Compound  Space group  Case  Theory  Remark  Result
tetragonal CsZnTlF4  I4mm  uniaxial strain ∥ [001]: +1%  HSE06+BSE  -  binding energy Eb of the lowest-energy direct exciton 0.963 eV; energy of the first bright exciton 4.823 eV; index of refraction n at a wavelength of 589 nm accounting for electron-hole attraction 1.824
orthorhombic ordered ZnS0.2Te0.8  Imm2  -  HSE06  doubtful: it includes the strain energy of another functional's geometry  ΔEf -0.65 eV per atom
tetragonal Rh2FeAl  P4/mmm  -  MACE-MPA-0 (machine-learned potential)  -  isotropic shear modulus μ (Hill approximation) 85.64 GPa; Young's modulus (Voigt–Reuss–Hill average) 227.1 GPa; elastic stiffness constant C11 345.4 GPa; elastic stiffness constant C12 130.6 GPa; elastic stiffness constant C13 175.9 GPa; elastic stiffness constant C33 301.9 GPa
trigonal Ga3N2P  P31m  -  r2SCAN  -  cell volume per atom 14.0 A^3/atom
rhombohedral Ag2GeCdCl6  R3  -  DD-r²SCANH  -  calculated VBM–CBM gap 4.58 eV
trigonal CoBi2O6  P-31m  -  r²SCAN+rVV10  -  net spin moment 0.34 μ_B/atom
tetragonal MgHf2Ti  P4/mmm  -  HSE06  without LO-TO splitting  highest Γ-point phonon frequency 242 1/cm
tetragonal Mg2HfRh4In  P4/mmm  -  HSE06  -  calculated VBM–CBM gap 0.00 eV